{"compound": "GeVTe3", "space_group": "R-3, #148", "method": "r2SCAN+rVV10", "remark": "doubtful: the gap is so narrow that the bands may be crossed or inverted", "calculated band gap [eV]": 0.03}
{"compound": "WRuCoNi", "space_group": "Pmmm", "system": "+2% biaxial strain in the (001) plane", "method": "HSE06 hybrid DFT", "calculated band gap [eV]": 0.00}
{"compound": "Fr2KYI6", "space_group": "Fm-3m, #225", "system": "lattice fixed to that of Fr2KYBr6", "method": "LDA+SOC", "calculated band gap [eV]": 2.48}
{"compound": "CsZn4P2As", "space_group": "P4/mmm, #123", "method": "HSE06 hybrid DFT", "calculated band gap [eV]": 0.94}
{"compound": "In5AlAs3Bi3", "space_group": "P3m1", "system": "-3% uniaxial strain along [11-20]", "method": "HSE06 hybrid DFT", "calculated band gap [eV]": 0.00}
{"compound": "rock-salt YS", "experiment": "band gap 0 eV (a metal, no gap)", "method": "revTPSS", "calculated band gap [eV]": 0.00}
{"compound": "VWRhPt", "space_group": "Pmmm, #47", "system": "[100]–[001] shear strain: +3%", "method": "HSEsol", "calculated band gap [eV]": 0.00}
{"compound": "Mg2Zn2S3Se", "space_group": "Pm, #6", "system": "[010] axis strained uniaxially by -1.6%", "method": "PBEsol+D3(BJ)", "calculated band gap [eV]": 2.26}